First-principles data

hexagonal W3MoSe4S4 (space group P-6m2, No. 187), temperature: 300 K
functional: r2SCAN+rVV10
lattice thermal conductivity within one 100 nm grain (a): 32 W/(m K)
lattice thermal conductivity within one 100 nm grain (b): 32 W/(m K)
lattice thermal conductivity within one 100 nm grain (c): 0.36 W/(m K)